DFT results

| Formula | Space group | System | Functional | Atomic volume [Å^3/atom] |
|---|---|---|---|---|
| C1 N3 Nb2 Ti2 | No. 65 | - | PBE | 10.5 |
| FeCo9 | Amm2 | - | PBE | 11.0 |
| Mg2TiHfO6 | R3 | - | PBEsol | 10.8 |
| K3 O8 Ta1 | No. 121 | -1.5% biaxial strain in the (001) plane | r²SCAN+D3(BJ)-ATM | 14.5 |
| Co1 Fe7 Ni5 Pd1 | No. 99 | -0.5% biaxial strain in the (001) plane | PBEsol | 11.1 |
| NaHgHBr2 | Pmmm | at 5 GPa | vdW-DF | 21.2 |
| Li1 Ta1 Y1 | No. 194 | - | PBE | 21.1 |
| Ag2 Al1 Cu1 | No. 123 | at 8 GPa | MACE-MPA-0 (machine-learned potential) | 14.6 |